According to r2SCAN + SOC, trigonal FeMn₄Ge₃ (space group P-31m, no. 162) has an orbital magnetic moment of iron with spins along c of 0.071 μB and an orbital magnetic moment of iron with spins along [1 −1 0] of 0.048 μB.